compound & system & functional & remark & ε(+1/0) − E$_{VBM}$, a-InGaZn$_{4}$O$_{7}$ [eV] \\
\hline
oxygen vacancy with incorporated sulfur near the interface between amorphous HfO$_{2}$ and the amorphous InGaZn$_{4}$O$_{7}$ beneath it & depth in a-InGaZn$_{4}$O$_{7}$ = 0.6 Å, relative to interface 1 & TASK & one site in one model; a metastable level in HSE06; the glass itself may hold the carrier; the same calculation in HSE06 missed its lab check & 0.01 \\